Calculated properties

Formula, Symmetry, System, Theory, RMS atomic displacement from lattice sites [Å], "max. principal strain vs. ideal crystal of equal volume, any cell, ±2 % points [%]"
Al, "Fm3̄m, No. 225", "Zr randomly substituted for Al, 2.9 per 100 lattice sites", PBEsol, 0.04, 0.6